anhydrite (CaSO4) (Cmcm, #63), (001) in-plane biaxial strain of -0.8% by GGA-PBEsol -> longest Ca–X distance (X = first-shell neighbor) 2.506 Å, relative change in the (001) interplanar spacing 0.262 %
hexagonal Zr3Al3C5 (P6_3/mmc, #194) by revTPSS -> D(E) averaged from about 0.4 eV below to about 0.4 eV above EF 0.093 states/eV per atom